Computed values

formula, symmetry, case, theory, result, expt.
BaSrI4 (barium strontium iodide), P212121, -, r2SCAN+rVV10, ρ 4.66 g/cm3; E_hull (compound itself excluded from the hull) 22 meV/atom; E_coh 3.66 eV/atom, -
BaY2O4 (barium yttrium oxide), Pnma, -, r²SCAN, ρ 5.77 g/cm3; E_hull (compound itself excluded from the hull) -29 meV/atom; E_coh 6.68 eV/atom, -
NaHf4Al3C5Sb2, P63/mmc, -, r²SCAN, ρ 8.29 g/cm3; E_coh 6.00 eV/atom; Fermi-level density of states 0.301 per eV per atom, -
HfSnO4, P2/c, -, r²SCAN, ρ 8.27 g/cm3; E_hull (compound itself excluded from the hull) 29 meV/atom; E_coh 6.30 eV/atom, -
CsSc4O2N3, R-3m, -, r2SCAN+rVV10, ρ 4.92 g/cm3; E_hull (compound itself excluded from the hull) 48 meV/atom; E_coh 6.26 eV/atom, -
Sr3ScAlN4 (strontium scandium aluminum nitride), Pnna, -, r²SCAN, ρ 4.27 g/cm3; E_coh 4.76 eV/atom, -
Bi2Se3 (bismuth selenide), P63mc, -, r2SCAN+rVV10, ρ 7.42 g/cm3; E_hull (compound itself excluded from the hull) -73 meV/atom; E_coh 3.06 eV/atom, "Bi2Se3 (R-3m): cohesive energy = 2.62 eV per atom (heats of formation); Bi2Se3 (tetradymite, R-3m): density = 7.51 g/cm³"
Ca24Mg7PdO32, C2/m, -, PBE0, ρ 3.56 g/cm3, -
Rh5Si4, P21/m, -, r²SCAN, ρ 8.45 g/cm3; E_coh 5.82 eV/atom; Fermi-level density of states 0.525 per eV per atom, -
CaY2Te4, P21/c, no spin, r2SCAN+rVV10, ρ 4.87 g/cm3; E_coh 4.61 eV/atom, -
jarosite (KFe3(SO4)2(OH)6), -, -, r2SCAN+U, ρ 3.12 g/cm3; E_hull (compound itself excluded from the hull) -18 meV/atom, density = 3.1 g/cm³ (jarosite)
PmCrO3 (promethium chromium oxide), Pnma, -, r²SCAN, ρ 7.15 g/cm3; E_hull (compound itself excluded from the hull) -105 meV/atom, -
Gd12Al17Si3O45N3, P1, -, r²SCAN, ρ 6.00 g/cm3; E_hull (compound itself excluded from the hull) 24 meV/atom; E_coh 6.67 eV/atom, -
BaMoF6, P-1, -, r²SCAN, ρ 4.96 g/cm3; E_hull (compound itself excluded from the hull) -54 meV/atom; E_coh 4.96 eV/atom, -
Tl2ReO5 (thallium rhenium oxide), P3, -, r²SCAN, ρ 7.24 g/cm3; E_coh 4.63 eV/atom, -
Re4OsC2 (rhenium osmium carbide), P63/mmc, -, r²SCAN, ρ 19.13 g/cm3; E_hull (compound itself excluded from the hull) 18 meV/atom; E_coh 7.71 eV/atom; Fermi-level density of states 0.28 per eV per atom, -
KHf4Nb2N9 (potassium hafnium niobium nitride), C2, -, revTPSS, ρ 7.05 g/cm3, -
TaHO2, R3m, -, r2SCAN+rVV10, ρ 9.19 g/cm3; E_hull (compound itself excluded from the hull) 374 meV/atom; E_coh 5.94 eV/atom, -
Ta5W2C5, P4/nmm, -, r²SCAN, ρ 15.42 g/cm3; E_hull (compound itself excluded from the hull) 1 meV/atom; E_coh 8.39 eV/atom; Fermi-level density of states 0.23 per eV per atom, -
Ba7BiCu4Ir4O24, P1, -, r2SCAN+U, ρ 8.01 g/cm3; E_hull (compound itself excluded from the hull) 27 meV/atom, -
Sr2Zr5N8 (strontium zirconium nitride), Cm, -, r²SCAN, ρ 5.62 g/cm3; E_coh 6.35 eV/atom, -
La27AcAs26 (lanthanum actinium arsenide), Pm-3m, without spin polarization, r2SCAN+rVV10, ρ 6.96 g/cm3; E_coh 5.09 eV/atom; Fermi-level density of states 0.48 per eV per atom, -
ScTi6N9, R-3, -, r²SCAN, ρ 4.29 g/cm3; E_hull (compound itself excluded from the hull) 84 meV/atom; E_coh 6.38 eV/atom, -
HfZrAuGe3Te, P4/nmm, without spin polarization, r2SCAN+rVV10, ρ 9.97 g/cm3; E_coh 5.04 eV/atom; Fermi-level density of states 0.265 per eV per atom, -